- reaction Mo(N(CH3)2)(NH2)* → Mo(N(CH3)2)* + NH2* on Mo/N-terminated β-Mo2N(001): rev-vdW-DF2 Mo–N distance in the transition state, breaking bond 2.89 angstrom, abs(ν_imag) at the TS, rigid slab 118 cm⁻¹, total net Bader charge of the adsorbed species in the TS geometry -0.64 e, ZPE(TS) − ZPE(reactant state) -0.03 eV
- reaction MoCp(CO)(NO)* → MoCp(CO)* + NO* on Mo(111): rev-vdW-DF2 (remark: the saddle has no imaginary mode on a rigid slab) Mo–N distance in the transition state, breaking bond 3.15 angstrom, total net Bader charge of the adsorbed species in the TS geometry -2.93 e, ZPE(TS) − ZPE(reactant state) -0.14 eV
- the reaction Mo((CH3)3CN)2(N(CH3)2)2* → Mo((CH3)3CN)(N(CH3)2)2* + (CH3)3CN* on Si-terminated Mo3Si(110): rev-vdW-DF2 (remark: the barrier may be far too high, as the path may not begin at the reactant's lowest pose) Mo–N distance in the transition state, breaking bond 2.79 angstrom, abs(ν_imag) at the TS, rigid slab 85 cm⁻¹, total net Bader charge of the adsorbed species in the TS geometry -1.84 e, ZPE(TS) − ZPE(reactant state) -0.02 eV
- the reaction Mo(CH3C(CH2)(CH3)N)* → Mo* + CH3C(CH2)(CH3)N* on Mo/Si-terminated tetragonal MoSi2(110): rev-vdW-DF2 (remark: the saddle has no imaginary mode on a rigid slab) Mo–N distance in the transition state, breaking bond 3.57 angstrom, total net Bader charge of the adsorbed species in the TS geometry -1.81 e, ZPE(TS) − ZPE(reactant state) -0.03 eV